First-principles data

crystal; space group; theory; result
Mg3Y2La; P4/mmm, tetragonal; DFT (PBEsol); "density 3.917 g/cm³; mean distance to the nearest neighbour 3.273 Å; lattice constant a 3.783 Å; lattice constant c 11.54 Å; mean distance from the La site to its 8 nearest neighbours 3.384 Å"
ZrTaAg; P4/nmm, tetragonal; hybrid DFT (HSE06); calculated band gap 0.00 eV